Simulation summary

Q: What does optB88-vdW//rev-vdW-DF2 give for H elimination from adsorbed cyclo[CH2CH2CH2CH2CH2] to adsorbed cyclo[CH2CH2CH2CH2CH] plus adsorbed H on the Al-terminated NiAl(100) surface (remark: not checked against measurements)?
A: The reaction energy (each species adsorbed separately) is -0.67 eV.

Task: estimate the RPBE result for a single Pd adatom at a close-packed step of fcc Co(100).
Answer: energy at the step's foot relative to the terrace -0.308 eV

Q: What does HSE06 on r2SCAN geometries give for the O atom (of those within 4 Å) whose 1s level changes most at interstitial H (charge -1) in amorphous Ga-Zn oxide (Ga:Zn = 1:5) (remark: such values missed their lab check; a learned potential made the glass; some sites include a lasting rearrangement of the glass; most sites probably have a lower form)?
A: The size of the quadrupole coupling C_Q of ¹⁷O (mean over 27 sites) is 3.29 MHz, the size of the quadrupole coupling C_Q of ¹⁷O (lowest of 27 sites) is 1.21 MHz, the size of the quadrupole coupling C_Q of ¹⁷O (highest of 27 sites) is 5.49 MHz, the scatter (1σ) of the size of the quadrupole coupling C_Q of ¹⁷O (over 27 sites) is 1.21 MHz, the size of the quadrupole coupling C_Q of ¹⁷O (mean over the 7 sites where it's bonded to 1 Ga and 3 Zn) is 2.75 MHz and the size of the quadrupole coupling C_Q of ¹⁷O (mean over the 6 sites where it's bonded to 3 Zn) is 4.18 MHz.

Q: What does G0W0@ωB97X-D3(BJ)//ωB97X-D3(BJ) give for gaseous SnMe2F2 (name: difluorodimethyltin)?
A: The binding energy of occupied level 1 (counted from the highest, with levels of like energy grouped) is 11.3 eV.